First-principles data

Mg_W defect in a free-standing 2H-WSe$_{2}$ monolayer; r2SCAN+rVV10 (remark: a lower bound, as the guest's own compounds aren't counted; not checked against measurements); W-rich formation energy for charge state q = 0, with magnesium supplied from its hcp metal 2.35 eV; Se-rich formation energy for charge state q = 0, with magnesium supplied from its hcp metal 0.73 eV
substitutional defect F_S in an unsupported 1T-HfS$_{2}$ sheet one monolayer thick; rev-vdW-DF2 (remark: depends on the cell's size; not checked against measurements); E$_{form}$ (neutral) relative to the isolated F$_{2}$ molecule and α-S -2.10 eV
Ta on Zr's site beside an adatom of H in free-standing monolayer 1T-ZrS2; rev-vdW-DF2 (remark: a lower bound, as the guest's own compounds aren't counted; not checked against measurements); neutral-state formation energy ΔH$_{f}$ (Zr-rich limit, Ta in equilibrium with bcc Ta and H with H$_{2}$ gas) 2.68 eV; neutral-state formation energy ΔH$_{f}$ (S-rich limit, Ta in equilibrium with bcc Ta and H with H$_{2}$ gas) -2.02 eV
S_Se in free-standing monolayer penta-PdSe$_{2}$; DFT-HSE06 (remark: a hybrid suits the metal reservoir poorly; not checked against measurements); formation energy when neutral (from α-S and solid Se) 0.07 eV
(Co_WV_S) pair in suspended monolayer 2H-WS$_{2}$; r2SCAN+rVV10 (remark: not checked against measurements); formation energy when neutral (from hcp Co, bcc W and α-S) 5.32 eV
Na adsorbed on free-standing monolayer 1T-PtSe$_{2}$; DFT-HSE06 (remark: depends on the cell's size; a hybrid suits the metal reservoir poorly; not checked against measurements); neutral defect formation energy referenced to bcc Na -0.43 eV
F on S's site in free-standing monolayer GaS; rev-vdW-DF2 (remark: a lower bound, as the guest's own compounds aren't counted; not checked against measurements); formation energy of the neutral defect under Ga-rich conditions, with μ_F referenced to F$_{2}$ gas -2.04 eV; formation energy of the neutral defect under S-rich conditions, with μ_F referenced to F$_{2}$ gas -0.76 eV
substitutional Ta on the Mo site with an adjacent H adatom in freestanding single-layer 2H-MoTe$_{2}$; r2SCAN+rVV10 (remark: the same atoms are lower as another defect; not checked against measurements); formation energy when neutral (from bcc Ta, H2 gas and bcc Mo) 0.32 eV
in-plane O_S + V_S pair in a suspended 2H-MoS$_{2}$ monolayer; rev-vdW-DF2 (remark: not checked against measurements); E$_{form}$ (neutral) relative to the isolated O$_{2}$ molecule and α-S 1.44 eV
Al adsorbed on free-standing monolayer 1T-ZrSe$_{2}$; DFT-HSE06 (remark: depends on the cell's size; not checked against measurements); E^f[D^0] with fcc Al as the Al reservoir 1.09 eV
V_Se point defect in a suspended GaSe monolayer; DFT-HSE06 (remark: not checked against measurements); E^f[X^0] with μ_Se fixed at bulk elemental Se 3.01 eV; energy of formation when neutral, gallium-rich environment 1.59 eV; energy of formation when neutral, selenium-rich environment 3.01 eV
substitutional Ti on the Mo site with an adjacent H adatom in freestanding single-layer 2H-MoSe$_{2}$; rev-vdW-DF2 (remark: the same atoms are lower as another defect; a lower bound, as the guest's own compounds aren't counted; not checked against measurements); Mo-rich formation energy of the neutral defect, with Ti and H chemical potentials set by hcp Ti and gaseous H$_{2}$ 0.19 eV; Se-rich formation energy of the neutral defect, with Ti and H chemical potentials set by hcp Ti and gaseous H$_{2}$ -1.65 eV